DFT results

## GaAl5As6 (C222)
DFT-PBEsol results
cell volume per atom: 22.8 Å^3/atom

## Ca3Sc2O6 (I4/mmm)
DD-RSH-CAM results
computed energy gap: 6.00 eV

## Hf2TiS4Se2 (P3m1)
SevenNet-l3i5+D3(BJ) (machine-learned potential) results
isotropic shear modulus μ (Hill approximation): 26.92 GPa
isotropic Young's modulus in the Voigt–Reuss–Hill (VRH) scheme: 66.68 GPa
elastic modulus C11: 123.9 GPa
elastic modulus C12: 33.46 GPa
elastic modulus C13: 15.36 GPa
elastic modulus C33: 49.91 GPa

## Hf2CrIn (P4/mmm), +2.4% uniaxial strain along [100]
r2SCAN+rVV10 results
DOS within ~0.2 eV of E_F: 0.596 states/eV per atom
average Fermi velocity: 3.437 10⁵ m/s
E_strain: 4.870 meV/atom
tension-positive uniaxial stress: 3.318 GPa

## K2Ba2BiSb (P-4m2)
DFT (r2SCAN) results
ε(0): 9.2

## Ba2CuNiGe6 (Amm2)
r2SCAN+SOC results
cell volume per atom: 20.8 Å^3/atom

## Ir4As4Se3S (R3)
WC results
hole conductivity effective mass (directional harmonic mean): 0.449 m_0

## Sc5Co4Ni (P4/mmm)
SevenNet-l3i5 (machine-learned potential) results
isotropic shear modulus μ (Hill approximation): 30.21 GPa
isotropic Young's modulus in the Voigt–Reuss–Hill (VRH) scheme: 83.47 GPa
elastic modulus C11: 171.7 GPa
elastic modulus C12: 86.43 GPa
elastic modulus C13: 92.37 GPa
elastic modulus C33: 171.8 GPa